Calculations on yttrium niobate (space group No. 12) with N12-SX (remark: doubtful: it includes the strain energy of another functional's geometry) yield an energy relative to the I41/a structure of 73.05 meV/atom.